DFT results

r2SCAN gives B2 GaIr (at the lattice parameters of IrAl) an avg. NN distance r_NN of 2.593 Å and an average Ga-site bond length (8 nearest neighbors) of 2.593 Å.
PET-OMat-S (machine-learned potential) gives tetragonal WTiTe8 (space group P422) (remark: without LO-TO splitting) a highest phonon wavenumber at q = 0 (without LO–TO splitting) of 239 cm^-1.
LDA gives monoclinic ZrSiC2 (space group Cm) (remark: doubtful) an electron effective mass of 1.75 m_e.
PBEsol gives hexagonal NbInC2 (space group P63mc) a lattice parameter along the a axis of 3.562 Å, a unit-cell parameter c of 10.96 Å, a D_calc of 6.387 g/cm³, an avg. NN distance r_NN of 2.050 Å, a minimum first-shell distance around In of 2.187 Å and a largest In–ligand distance in the first coordination shell of 2.296 Å.
PBEsol predicts that gamma′-Ni3Ga has a calculated E_g of 0.00 eV. Experimentally, it has a band gap of 0 eV (Cu3Au type, a metal, no gap).
PBEsol predicts that orthorhombic CdBaOS (space group Cmcm) has a lowest optical phonon frequency at Γ (imaginary shown as negative) of -45.64 cm^-1, an average high-frequency dielectric constant of 5.713 and a mean long-wavelength refractive index of 2.390.
revPBE+D3 gives orthorhombic Ga5BAs6 (space group Pmm2) (remark: doubtful: it includes the strain energy of another functional's geometry) a formation energy of -0.25 eV per atom.
PET-OMat-S+D3(BJ) (machine-learned potential) gives gamma-InSe (uniaxial strain ∥ [0001]: +2%) (remark: without LO-TO splitting) a highest phonon wavenumber at q = 0 (without LO–TO splitting) of 220 cm^-1. In the lab, unstrained InSe (γ (3R), R3m) shows a highest zone-centre phonon of 225 cm⁻¹ (single crystal, A1 nonpolar mode, Raman scattering).